With PBEsol, we obtain for trigonal lithium rhodium telluride LiRhTe2 [P-3m1] a C13 of 35.40 GPa, a C33 of 49.53 GPa, a C44 of 35.74 GPa, a Hill-averaged Poisson ratio of 0.249, a polycrystalline longitudinal sound velocity of 3.700 km s⁻¹ and a polycrystalline transverse sound velocity of 2.139 km s⁻¹.
With PBEsol, we obtain for rhombohedral scandium yttrium gallium nitride Sc2YGaN4 [R3m] a C13 of 99.77 GPa, a C33 of 395.3 GPa, a C44 of 93.31 GPa, a Hill-averaged Poisson ratio of 0.282, a polycrystalline longitudinal sound velocity of 7.805 km s⁻¹ and a polycrystalline transverse sound velocity of 4.303 km s⁻¹.
With SG4, we obtain for KCuS [P-6m2] a C13 of 15.32 GPa, a C33 of 60.97 GPa, a C44 of 19.34 GPa, a Hill-averaged Poisson ratio of 0.247, a polycrystalline longitudinal sound velocity of 4.929 km s⁻¹ and a polycrystalline transverse sound velocity of 2.857 km s⁻¹.
Calculations on rhombohedral potassium nitride KN3 [R-3m] with WC yield a C13 of 16.10 GPa, a C33 of 48.41 GPa, a C44 of 2.71 GPa, a Hill-averaged Poisson ratio of 0.384, a polycrystalline longitudinal sound velocity of 3.823 km s⁻¹ and a polycrystalline transverse sound velocity of 1.657 km s⁻¹.
With HSEsol, we obtain for WPt [P4/nmm] a C13 of 227.0 GPa, a C33 of 501.7 GPa, a C44 of 87.56 GPa, a Hill-averaged Poisson ratio of 0.346, a polycrystalline longitudinal sound velocity of 4.724 km s⁻¹ and a polycrystalline transverse sound velocity of 2.291 km s⁻¹.
Calculations on tetragonal intermetallic TiRu2Ni [P4/mmm] with PBEsol yield a C13 of 216.7 GPa, a C33 of 316.6 GPa, a C44 of 165.9 GPa, a Hill-averaged Poisson ratio of 0.304, a polycrystalline longitudinal sound velocity of 6.423 km s⁻¹ and a polycrystalline transverse sound velocity of 3.408 km s⁻¹.
Calculations on RhNiCu [P4mm] with PBEsol yield a C13 of 191.3 GPa, a C33 of 250.0 GPa, a C44 of 127.1 GPa, a maximum site-projected spin moment of 0.622 Bohr magnetons, a Hill-averaged Poisson ratio of 0.334 and a polycrystalline longitudinal sound velocity of 5.599 km s⁻¹.
Calculations on hexagonal intermetallic BaMgAu [P-6m2] with PBEsol yield a C13 of 24.11 GPa, a C33 of 33.55 GPa, a C44 of 11.78 GPa, a directionally averaged bare plasma frequency of 4.249 eV, a basal-plane Drude plasma energy ħω_p of 4.622 eV and an intraband plasma frequency ωp (E ∥ c) of 3.381 eV.
Calculations on Y2SiS [R-3m] with HSE06 yield a C13 of 48.29 GPa, a C33 of 130.5 GPa, a C44 of 64.63 GPa, a Hill-averaged Poisson ratio of 0.238, a polycrystalline longitudinal sound velocity of 5.633 km s⁻¹ and a polycrystalline transverse sound velocity of 3.302 km s⁻¹.
Calculations on Bi2RuAlO6 [R-3] with PBEsol yield a C13 of 87.50 GPa, a C33 of 209.8 GPa, a C44 of 70.59 GPa, a largest normal-mode wavenumber at the simulation cell's Brillouin-zone center of 676.2 1/cm, a maximum site-projected spin moment of 0.618 Bohr magnetons and a Hill-averaged Poisson ratio of 0.335.
Calculations on hexagonal ScTeH [P-6m2] with HSE06 yield a C13 of 44.50 GPa, a C33 of 168.3 GPa, a C44 of 69.14 GPa, a Hill-averaged Poisson ratio of 0.210, a polycrystalline longitudinal sound velocity of 5.277 km s⁻¹ and a polycrystalline transverse sound velocity of 3.198 km s⁻¹.
With PBEsol, we obtain for tetragonal intermetallic Sc2HfAg [P4/mmm] a C13 of 68.89 GPa, a C33 of 115.0 GPa, a C44 of 58.79 GPa, a Hill-averaged Poisson ratio of 0.289, a polycrystalline longitudinal sound velocity of 4.310 km s⁻¹ and a polycrystalline transverse sound velocity of 2.348 km s⁻¹.